Computed values

Task: estimate the SevenNet-0 (machine-learned potential) result for Ti2P (titanium phosphide) (P-62m).
Answer: volume 14.8 Å^3/atom

Task: estimate the PET-OMat-S+D3(BJ) (machine-learned potential) result for 2H-WSSe (under biaxial strain of +1% in the (0001) plane).
Answer: volume 19.0 Å^3/atom

Q: What does rVV10 give for CdSnSSe (P4/mmm)?
A: The mass density is 5.726 g/cm³, the mean distance to the closest neighbouring atom is 2.872 angstrom, the unit cell dimension a is 4.156 angstrom, the cell parameter along the c axis is 5.745 angstrom and the mean Cd-site bond distance (CN = 3) is 2.894 angstrom.

Task: estimate the GGA-PBE result for MoSi2C3 (Imm2) (-0.75% uniaxial strain parallel to [100]).
Answer: largest Si–ligand distance in the first coordination shell 1.904 angstrom and mean transverse strain ε_trans 0.150 %